Computed values

OH/4H-SiC(0001) (1 ML, Si on-top sites), band of the torsion of OH bonded to Si (one mode per cell) at the reacting site after the step O-H* + Hf(NMe2)4 → O-Hf(NMe2)3* + HNMe2, 1.0 nm² cell | r2SCAN+rVV10 (remark: not checked against measurements; an idealized termination; the product may have lower forms) | IIR per cell (E ⊥ surface) 31 km/mol
H3PO4 attack on a SiF3-NHSi(CH3)3 cluster representing SiCN with Si–N bond rupture in aqueous medium, 3 further explicit waters, etchant at 1 mol/L, associative path | PBE0-D3(BJ)/SMD//B3LYP-D4 (remark: this method missed its lab check) | free energy ΔG of the fourth reaction intermediate referenced to infinitely separated reactants (adduct, 25 °C) -30.2 kJ mol⁻¹ | ΔG of the product complex vs. separated reactants (25 °C) -61.5 kJ mol⁻¹
the transition state of the gas-phase abstraction Sn(N(CH3)2)4 + CH3 → Sn(CH3NCH2)(N(CH3)2)3 + CH4, doublet path | ωB97X-D3(BJ) | C-H distance (breaking bond) 1.27 angstrom | MBO of the breaking C–H bond 0.61 | forming C–H bond length 1.48 angstrom | Mayer bond index for the forming C-H bond 0.43
fluorosilicate glass (SiOF) with 7% F (modelled as Si36F8O68), reaction Si-O + H2S → Si-SH + H-O of one molecule with one Si-O bond, at one 1.63 Å bond picked for a low product, with the attacked Si bonded to 4 O, and the leaving O to 2 Si at an angle of 128° to the bond | PBE0-D3(BJ) on r2SCAN+rVV10 geometries (remark: the glass is a bond-switching model) | theoretical HOMO–LUMO gap at Γ of the initial molecule-free cell 8.41 eV | theoretical band gap Eg of the simulation cell (Γ point, pre-reactive complex) 6.32 eV | theoretical zone-center band gap of the transition-state supercell 5.93 eV | theoretical Eg (supercell, Γ, product state) 6.70 eV